Computed values

periclase (magnesium oxide), (N_O + v_Mg) complex, charge -1, spin 1, about C2v symmetry, nucleus: Mg with 5 O at 2.03 to 2.15 Å and 1 N at 2.19 Å, 2.19 Å from the atom with the most spin, mean of 4 alike
functional: PBEsol on HSE06 geometries
remark: the isotropic part lacks core polarization
²⁵Mg isotropic hyperfine coupling constant: 1.62 MHz
²⁵Mg axial hyperfine parameter b (A∥ = a + 2b): -0.46 MHz